## bare TiN(100) slab, reaction [C6H6N]* + GaCl3 → Cl* + [C6H6N]GaCl2 at a full inhibitor layer of aniline (bound by aniline → C6H6N* + ½ H2; 4.5 per nm²), at a gas pressure of 10 Pa, in a 1.78 nm² simulation cell
transition-state theory on r2SCAN+rVV10 results
remark: not checked against measurements; an unconfirmed saddle; its electronic state is in doubt; with estimated vibrations
log10 of the net rate per site in s⁻¹, ignoring competing reactions (150 °C): -7.9
log10 of the net rate per site in s⁻¹, ignoring competing reactions (250 °C): -6.5
log10 of the net rate per site in s⁻¹, ignoring competing reactions (350 °C): -5.5

## Si(100)-(2×1) with one Si–NH2 and one Si–H per dimer and all Si–NH2 sites along the same edge of the row, reaction Mo(CO)6 → Mo(CO)5* + CO, cell footprint 1.18 nm²
ωB97M-V//r2SCAN+rVV10 results
remark: not checked against measurements
reaction energy (from the separated reactants to the adsorbed products): 0.01 eV
reaction energy (from the separated reactants to the separated products): 0.16 eV
desorption energy of the gaseous product: 0.16 eV

## low-cristobalite SiO2(101) carrying 4.9 single (non-geminal) silanols per nm², reaction Mo(PhEt)2 → Mo(PhEt)* + PhEt (Mo(PhEt)2 = bis(ethylbenzene)molybdenum), cell footprint 1.63 nm²
r2SCAN+rVV10 results
remark: this method missed its lab check on barriers; a lower path may exist; the products lie above the transition state
activation barrier (from the adsorbed state): 2.47 eV
transition-state energy (relative to the separated reactants): 1.45 eV

## amorphous WO3 with 4.1 OH per nm² (a model of tungsten's native oxide), carrying the product of O-H* + MoOF4 → O-MoOF3* + HF, H2 adsorbed, 1.46 nm² cell
HSE06-D3(BJ)//r2SCAN+rVV10 results
remark: not checked against measurements; one patch of a glass that a learned potential made; the precursor's own reaction is doubtful
molecular adsorption energy (negative if bound): -0.03 eV

## Ge(100)-(2×1) with H-Ge-Ge-H surface dimers (one H per dimer atom), reaction Ge-H* + B2H6 → Ge-B2H5* + H2, at a gas pressure of 10 Pa, in a 1.28 nm² simulation cell
transition-state theory on HSE06-D3(BJ)//r2SCAN+rVV10 results
remark: r2SCAN+rVV10 missed its lab check on sticking probabilities; a higher saddle may lie on the way; other bonds change too; the saddle may be that of another motion
log10 of the net rate per site in s⁻¹, ignoring competing reactions (150 °C): -10.6
log10 of the net rate per site in s⁻¹, ignoring competing reactions (250 °C): -8.2
log10 of the net rate per site in s⁻¹, ignoring competing reactions (350 °C): -6.6
log10 of the net rate per site in s⁻¹, ignoring competing reactions (450 °C): -5.4

## bare tetragonal W2N(001) in the β-Mo2N structure, reaction Hf(NMe2)4 → Hf(NMe2)3* + NMe2* (Hf(NMe2)4 = tetrakis(dimethylamido)hafnium), cell footprint 1.46 nm²
r2SCAN+rVV10 results
remark: the saddle may be that of another motion; the slab has a lower form
Bader charge of the reacting Hf atom at the transition state: 1.98 e
Bader charge of the reacting N atom at the transition state: -1.20 e

## amorphous HfO2 with 6.7 OH/nm², reaction [C8H17S]* + Hf(NMe2)4 → NMe2* + [C8H17S]Hf(NMe2)3 (Hf(NMe2)4 = tetrakis(dimethylamido)hafnium) at a full inhibitor layer of 1-octanethiol (bound by OctSH + OH* → C8H17S* + H2O; 4.2 per nm²), cell footprint 1.19 nm²
ωB97M-V//r2SCAN+rVV10 results
remark: not checked against measurements; a higher saddle may lie on the way; from a constrained structure, not a true saddle; one patch of a glass that a learned potential made
transition-state energy (relative to the separated reactants): 1.59 eV
activation barrier (from the adsorbed state): 2.35 eV

## Cu(111) (clean surface), reaction Ru(EtCp)2 → C14H17Ru* + H* (by C-H scission; Ru(EtCp)2 = bis(ethylcyclopentadienyl)ruthenium) at a full inhibitor layer of imidazole (bound by imidazole → C3H3N2* + ½ H2; 6.1 per nm²), less one molecule per cell,, cell footprint 1.48 nm²
r2SCAN+rVV10 results
reacting C-H distance at the transition state: 1.83 Å
reacting H-Cu distance at the transition state: 1.52 Å
reacting C-Cu distance at the transition state: 2.21 Å

## β-Si3N4(0001) surface terminated with 6.0 Si-H and 6.0 NH groups per nm², reaction Si-H* + MoCl5 → Si-Cl* + MoHCl4, at a gas pressure of 10 Pa, in a 1.50 nm² simulation cell
transition-state theory on HSE06-D3(BJ)//r2SCAN+rVV10 results
remark: r2SCAN+rVV10 missed its lab check on sticking probabilities; includes a rearrangement of the surface; the adsorbed molecule has a nearly broken bond; with estimated vibrations
Arrhenius activation energy of the reaction from the adsorbed state (250 °C): 1.63 eV
log10 of the rate constant of the reaction from the adsorbed state in s⁻¹ (250 °C): -3.6

## wurtzite-type CoO(0001) surface with a bridging OH coverage of 5.7 nm⁻² (model of the native oxide of Co), reaction O-H* + Ru(EtCp)2 → O-Ru(EtCp)* + EtCpH (Ru(EtCp)2 = bis(ethylcyclopentadienyl)ruthenium) at a full inhibitor layer of (dimethylamino)trimethylsilane (bound by SiMe3(NMe2) + H* → SiC3H9* + C2H7N; 2.8 per nm²), cell footprint 1.40 nm²
r2SCAN+rVV10 results
remark: not checked against measurements; from a constrained structure, not a true saddle
transition-state energy (relative to the separated reactants): 5.06 eV
activation barrier (from the adsorbed state): 5.65 eV
shift of the transition-state energy by the inhibitor (inhibited less uninhibited surface, each at its best site): 4.22 eV

## amorphous Al2O3 with 7.2 OH per nm², carrying the product of O-H* + RuCpEt(CO)2 → O-RuEt(CO)2* + CpH, reaction RuEt(CO)2* + H2 → RuH(CO)2* + C2H6, at a gas pressure of 10 Pa, in a 1.11 nm² simulation cell
transition-state theory on optB88-vdW//r2SCAN+rVV10 results
remark: not checked against measurements; a higher saddle may lie on the way; one patch of a glass that a learned potential made; the precursor's own reaction is doubtful; the slab has a lower form
Arrhenius activation energy of the reaction from the adsorbed state (250 °C): 0.70 eV
log10 of the rate constant of the reaction from the adsorbed state in s⁻¹ (250 °C): 3.1
log10 of the reverse rate constant in s⁻¹ (250 °C): 2.8
log10 of the reaction probability per collision (250 °C): -9.5

## bare Pt(111) versus amorphous Si3N4 with 4.3 NH2 and 4.3 NH per nm², initial uptake of bis(acetylacetonato)dioxomolybdenum with no inhibitor, partial pressure of the precursor: 10 Pa
transition-state theory on optB88-vdW//r2SCAN+rVV10 (no better than guessing on published processes) results
remark: r2SCAN+rVV10 missed its lab check on sticking probabilities; first steps on ideal surfaces, not a film's selectivity; one patch of a glass that a learned potential made; the slab has a lower form; this approach missed its lab check on selectivity; uptake on Pt(111) may be too high; uptake on Si3N4 may be too low
log10 of the uptake rate on Pt(111) over that on Si3N4 (150 °C): 0.1
log10 of the uptake rate on Pt(111) over that on Si3N4 (250 °C): 0.8
log10 of the uptake rate on Pt(111) over that on Si3N4 (350 °C): 1.6

## bare W(110), reaction C8H17S* + H2O → OctSH + OH* at a full inhibitor layer of 1-octanethiol (bound by OctSH → C8H17S* + ½ H2; 6.1 per nm²), 1.48 nm² cell
rev-vdW-DF2//r2SCAN+rVV10 results
remark: r2SCAN+rVV10 missed its lab check on layers' densities and losses
reaction energy (from the separated reactants to the adsorbed products): 0.91 eV
reaction energy (from the separated reactants to the separated products): 2.22 eV
reaction energy (from the separated reactants to the separated products, with the surface annealed): 1.94 eV
desorption energy of the gaseous product: 1.31 eV

## (0001) face of ruthenium with atomic oxygen adsorbed in one of every four hcp hollows (2×2 periodicity), reaction HfCl4 → HfCl3* + Cl* at a full inhibitor layer of aniline (bound by aniline → C6H6N* + ½ H2; 4.0 per nm²), less one molecule per cell,, cell footprint 1.76 nm²
optB88-vdW//r2SCAN+rVV10 results
remark: not checked against measurements; from a constrained structure, not a true saddle
transition-state energy (relative to the separated reactants): -1.86 eV
activation barrier (from the adsorbed state): 0.19 eV
shift of the transition-state energy by the inhibitor (inhibited less uninhibited surface, each at its best site): 0.04 eV

## hydroxyl-covered wurtzite ZnO(0001) (bridging OH coverage 5.6 nm⁻²), reaction O-H* + Ru(dmbd)(CO)3 → O-Ru(CO)3(dmbd·H)* (Ru(dmbd)(CO)3 = tricarbonyl(2,3-dimethylbutadiene)ruthenium), at a gas pressure of 10 Pa, in a 1.08 nm² simulation cell
transition-state theory on optB88-vdW//r2SCAN+rVV10 results
remark: r2SCAN+rVV10 missed its lab check on sticking probabilities; a lower path may exist; a lower, reacted state exists; the polar slab has an unscreened field; with estimated vibrations
log10 of the rate constant of the reaction from the adsorbed state in s⁻¹ (250 °C): -3.1

## Mo(110) (clean surface), reaction MoF6 → MoF4* + F* + F* at a full inhibitor layer of butylphosphonic acid (bound by BuPO3H2 → PC4H10O3* + ½ H2; 5.9 per nm²), at a gas pressure of 10 Pa, in a 1.54 nm² simulation cell
transition-state theory on rev-vdW-DF2//r2SCAN+rVV10 results
remark: not checked against measurements; a higher saddle may lie on the way; an inhibitor lifts off the surface, over an unknown barrier; each molecule is taken to wait as the bound ion; from a constrained structure, not a true saddle; includes a rearrangement of the surface; the inhibitors move aside, over an unknown barrier; the top may be a constrained point on the way into the layer; with estimated vibrations
log10 of the reverse rate constant in s⁻¹ (400 °C): 12.7